{"formula": "Na (110)/Fe2P-structured Pd2Si (11−21) interface", "xc": "r2SCAN+rVV10", "separation work [J m-2]": 1.50, "W_adh (upper limit 2 × metal surface energy) [J m-2]": 0.53, "contact angle [°]": 0, "interface spacing [angstrom]": 2.05}
{"formula": "PtTe2/monolayer MoTe2 contact", "xc": "r2SCAN+rVV10 with HSE06 band edges", "remark": "this method failed a lab check: a barrier's change between two contacts, against spectra", "Ec − EF at the interface [eV]": 0.577, "EF − Ev at the interface [eV]": 0.799}
{"formula": "Tl2BeF4 (001) [Pnma] on top of Sr2ZnN2 (001) [I4/mmm]", "xc": "r2SCAN+rVV10", "ideal work of separation (W_sep) [J m-2]": 0.70, "minimum distance across the interface d_min [angstrom]": 2.40, "interfacial dipole [eV]": 0.78}
{"formula": "P63/mmc MnBi(10-10) on Immm K2PtS2(001)", "xc": "r2SCAN+rVV10", "minimum distance across the interface d_min [angstrom]": 3.52, "interfacial dipole [eV]": 2.28}